Simulation summary

dangling bond on a Ge atom bonded to three Ge, with added OH, near the interface of HfO₂ on Ge(001), 0.6 Å into the Ge from interface 2, the lower (001) face of Ge against HfO2 by r2SCAN meta-GGA (remark: one site in one model; the site was built around H, so may be tight; a lower structure may be missing; the passivant also bonds to other atoms; not checked against measurements) => OH-radical binding energy (bound if >0), q = -1 before and after binding 2.75 eV
amorphous phase of In-Ga-Zn-O with 1:1:2 cation stoichiometry, Ga atom (bonded to 4 O; 3.25 Å from the defect) at an O vacancy holding two H (charge 0; as two H on metals; the missing O was bonded to 2 In and 2 Zn; nearest metals Zn at 1.8 Å, In at 2.2 Å, In at 2.4 Å, Zn at 2.6 Å and Ga at 3.3 Å) by LAK on r2SCAN geometries (remark: such values missed their lab check; a learned potential made the glass) => ⁷¹Ga quadrupole coupling constant (C_Q) 15.1 MHz
amorphous In-Zn-O with In:Zn = 5:1, In atom (neighbours O at 2.07, 2.08, 2.35 and 2.41 Å; H at 1.81 Å; nearest metal In at 3.22 Å; 1.81 Å from the defect) at an O vacancy with one H 2.8 Å away (charge -1; as H on metal; the missing O was bonded to 2 In and 1 Zn; the metals nearest to the vacant site are In at 1.8 Å, Zn at 1.9 Å, In at 2.5 Å, Zn at 2.7 Å and In at 3.6 Å) by LAK ΔSCF on r2SCAN geometries (remark: not checked against measurements; a learned potential made the glass; it may ionize in a larger cell; metals trap two of the electrons, and in HSE06 such forms are almost never as stable as charge +1; without the cell's charged background, about 0.2 eV higher per unit of positive charge) => core-electron binding energy shift ΔCEBE of In 3d from the In mean in the defect-free film 0.05 eV
hydroxylated α-Al₂O₃ (0001) with a bridging OH density of 15.3 nm⁻², reaction O-H* + (O)2Si(OEt)2* → (O)3Si(OEt)* + EtOH (later ligand exchange; following O-H* + Si(OEt)4 → O-Si(OEt)3* + EtOH and then O-H* + O-Si(OEt)3* → (O)2Si(OEt)2* + EtOH; the grafted Si is bonded to two O of the surface), 1.37 nm² cell by HSE06-D3(BJ)//r2SCAN+rVV10 (remark: not checked against measurements) => reaction energy to the separated products 1.01 eV, reaction energy to the separated products, at the best site found 0.90 eV, reaction energy to the adsorbed products, before desorption 0.53 eV, desorption energy of the gas-phase product 0.49 eV
Si vacancy with added H near the interface of pseudomorphic Si0.75Ge0.25 on Si(001), 3.4 Å into the Si0.75Ge0.25 from interface 1 by HSE06 hybrid DFT (remark: one site in one model) => integrated spin density in charge state +1 0.00 Bohr magnetons, length of the shortest bond formed by the H atom, with Si, charge state +1 1.491 angstrom, IAO atomic charge of H for the defect in charge state +1 -0.10 e
4H-SiC, H-vacancy pair (Hᵢ–V_C), on the quasi-cubic site of C, net spin 1 μB at charge 0 and 0 μB at charge -1 by r2SCAN meta-GGA (remark: such values missed their lab check) => photoluminescence linewidth at 0 K for recombination of a valence-band hole with the defect in charge state -1 0.40 eV
the aqueous cleavage of the Si-O bond of Si(CH3)(OH)2-OSiH3 (a cluster model of a low-k organosilicate) by water, 2 further explicit waters, in pure water, associative path by ωB97M-V/SMD//B3LYP-D4 (remark: this method missed its lab check) => gas-phase electronic contribution to the activation free energy at 25 °C 53.6 kJ/mol, implicit solvation term in ΔG‡ (25 °C) 0.9 kJ/mol, zero-point correction to the Gibbs free energy barrier at 25 °C 8.3 kJ/mol, thermal enthalpy correction to ΔG‡ (excluding ZPE) at 25 °C -9.8 kJ/mol, entropy correction (-TΔS) to the Gibbs activation energy at 25 °C 63.6 kJ/mol
the reaction Ni(CO)4* → Ni(CO)3* + CO* on Si-terminated NiSi2(111) precovered with 15.6 Ni per nm², 1.15 nm² cell by harmonic transition-state theory on r2SCAN+rVV10//rev-vdW-DF2 (remark: the same calculation in rev-vdW-DF2 missed its lab check on clean surfaces' barriers; the saddle is mainly another motion than the bond's breaking) => common logarithm of the rate constant of the back reaction in s⁻¹ per site, at 300 °C and unit coverages -14.4, log10 of the reactive sticking probability at 300 °C 0.0
gaseous OsOCl4, name: tetrachlorooxoosmium by G0W0@ωB97X-D3(BJ)//ωB97X-D3(BJ) (remark: not checked against measurements) => binding energy of the occupied level numbered 7 from the HOMO, degenerate sets counted once 15.1 eV, binding energy of the occupied level numbered 8 from the HOMO, degenerate sets counted once 15.3 eV, binding energy of the occupied level numbered 9 from the HOMO, degenerate sets counted once 15.4 eV, binding energy of the occupied level numbered 10 from the HOMO, degenerate sets counted once 16.8 eV, binding energy of the occupied level numbered 11 from the HOMO, degenerate sets counted once 17.2 eV, binding energy of the occupied level numbered 12 from the HOMO, degenerate sets counted once 25.3 eV
C-substituted AlN (P63mc, Al-site dopant fraction 2.78%, dopant concentration 1.3×10²¹ cm⁻³), periodic array of neutral dopants, at the undoped r2SCAN lattice, site symmetry m, no spin-orbit coupling by HSE06 on r2SCAN geometries (remark: not checked against measurements) => spin magnetic moment per dopant atom 1 Bohr magnetons, magnetic moment of the carbon atom 0.44 Bohr magnetons, magnetic moment on the atoms neighboring C 0.03 Bohr magnetons
orthorhombic HfO₂ in Pca2₁, Al-Al pair (Al_Hf–Al_Hf), charge -1, spin 1/2, about C1 symmetry, nucleus: Al with 5 O at 1.87 to 2.18 Å, part of the defect, 2.73 Å from the atom with the most spin by PBEsol on HSE06 geometries (remark: this charge is never the stable one; the electron may be partly the host's own) => ²⁷Al quadrupolar coupling constant 6.31 MHz, ∫(ρ↑ − ρ↓) dV over the atom's Voronoi cell -0.001 electrons
surface reaction MoI₄_ad → MoI₃_ad + I_ad on Si-terminated MoSi₂(112) (tetragonal phase) in the presence of 8.1 coadsorbed Cl per nm², 1.24 nm² cell by r2SCAN+rVV10//rev-vdW-DF2 (remark: the same calculation in rev-vdW-DF2 missed its lab check on clean surfaces' barriers; the surface itself rearranges; it may split as it lands; the layer has a lower arrangement that the search missed; the layer rearranges into a higher form than its reference, and a lower one may exist; may include a further rebuilding of the surface; no saddle, and the path may rise further) => activation energy along the proposed path, from the adsorbed reactant 1.74 eV
V_O near the HfO₂/GaN(0001) interface, 0.8 Å into the amorphous HfO2 from interface 1, the Ga face, (0001), of GaN against HfO2, at a site bonded to 1 Ga + 2 Hf by HISS (remark: one site in one model; includes a wider rearrangement of the stack; not converged with the cell's size; a lower structure may be missing; the same calculation in HSE06 missed its lab check) => effective U for charge state +1 0.02 eV
anatase-phase TiO₂ (space group I41/amd) with 3.12% of the O atoms replaced by F (1.8×10²¹ cm⁻³), periodic array of neutral dopants, at the undoped r2SCAN lattice, site symmetry mm2 by r2SCAN meta-GGA (remark: not checked against measurements) => ⟨dNN⟩ around F 2.080 angstrom, shortest F nearest-neighbor distance 2.013 angstrom, max. F NN distance 2.214 angstrom, off-centre displacement of fluorine 0.10 angstrom, average nearest-neighbor distance of the replaced atom in the undoped crystal 1.951 angstrom
hexagonal BeO in P6₃mc, (0001) slab, wurtzite structure, 21.9 Å slab, with a stepped cut in a cell of 5.39 × 5.39 Å at 60°, on one of the slab's two faces, for the Be atom 0.43 Å below the outermost atom by r2SCAN meta-GGA (remark: may depend on the slab's thickness) => Bader effective charge Q 1.74 e, closest Be-O contact 1.533 angstrom
hexagonal NbSi₂ in P6₂22, Au impurity, rich limits set by the pure elements or spontaneous vacancies, ignoring other compounds by RPBE on r2SCAN geometries (remark: the same calculation in r2SCAN missed its lab check; this route is in doubt) => Q (V_Nb mechanism, equilibrium, Nb-rich, from the most stable site) 10.69 eV, activation energy for Nb-vacancy-mediated diffusion at equilibrium under Si-rich conditions, referenced to the most stable site 6.74 eV
solid Cd(C12H28NP2Te2)2 (C12H28NP2Te2 has SMILES CC(C)P(=[Te])(N=P([Te-])(C(C)C)C(C)C)C(C)C), molecular crystal, space group P-1, 4 formula units per primitive cell by rev-vdW-DF2 => calculated density 1.916 g/cm³
amorphous In-Zn oxide (In:Zn = 1:2), O atom (bonded to 1 In and 3 Zn; 3.44 Å from the defect) at an O vacancy holding two H (charge +2; as one H on metal and a hydroxyl; the missing O was bonded to 2 In and 2 Zn; nearest metals Zn at 1.9 Å, In at 2.4 Å, Zn at 2.7 Å, In at 2.7 Å and Zn at 3.1 Å) by r2SCAN meta-GGA (remark: not checked against measurements; a learned potential made the glass; without the cell's charged background, about 0.2 eV higher per unit of positive charge; with the core hole its sign may differ) => initial-state ΔBE(O 1s) vs. the O mean in the defect-free film 0.19 eV, initial-state oxygen 1s core-electron binding energy minus that of the same atom without the defect -0.07 eV
reaction Rh(EtCp)(chd)* → Rh(chd)* + (EtCp)* on Rh(100), chd: 1,3-cyclohexadiene by RPBE//rev-vdW-DF2 (remark: the path may rise further; only an estimate, as no saddle converged) => energy of the activated complex relative to the reactant in the gas phase 0.43 eV
amorphous phase of In-Ga-Zn-O with 2:1:2 cation stoichiometry, O atom (neighbours Ga at 1.82 Å (which has 4 O), Zn at 2.01 Å (4 O), In at 2.28 Å (5 O), In at 2.46 Å (6 O); 3.28 Å from the defect) at an O vacancy (charge +2; the missing O was bonded to 3 In; nearest metals In at 2.3 Å, In at 2.4 Å, In at 2.5 Å, Zn at 3.2 Å and In at 3.4 Å) by LAK with a full core hole on r2SCAN geometries (remark: such values missed their lab check; a learned potential made the glass; includes a lasting rearrangement of the glass) => shift in the O K-edge absorption threshold with respect to the same atom without the defect -0.10 eV, O K-edge XANES centroid shift (same atom, with defect minus without) -0.33 eV
amorphous In-Zn oxide (In:Zn = 2:1), O atom (bonded to 3 In and 1 Zn at 2.10 to 2.20 Å), defect-free, quenched sample 4 by r2SCAN with semicore states (remark: such values missed their lab check; a learned potential made the glass) => NQCC C_Q for ¹⁷O 1.66 MHz
trigonal V₂N in P3̄1m, Pt on the N site (Pt_N), the lowest of the inequivalent sites, rich limits set by the pure elements or spontaneous vacancies, ignoring other compounds by r2SCAN meta-GGA (remark: not checked against measurements) => solution energy of Pt under V-rich conditions, relative to bulk Pt 3.13 eV, solution energy of Pt under N-rich conditions, relative to bulk Pt 6.42 eV
bare Re(0001), C atom (in C3H9Si; bonded to 3 H and Si, and to Re of the surface) of the adsorbed product of the step SiMe3(NMe2) → SiMe3* + NMe2*, coverage 0.95 per nm² by r2SCAN ΔSCF on r2SCAN+rVV10 geometries (remark: its lab check passed, but had no case like this; the product may have lower forms) => C 1s core-level binding energy relative to EF (calibrated against one experimental peak) 283.70 eV
rhombohedral AlLaO₃, W on the La site (W_La) by HSE06 hybrid DFT => closest tungsten–oxygen distance, charge state -1 2.12 angstrom, displacement of W from the lattice site in charge state -1 0.96 angstrom, closest tungsten–oxygen distance, charge state -2 2.20 angstrom, displacement of W from the lattice site in charge state -2 0.84 angstrom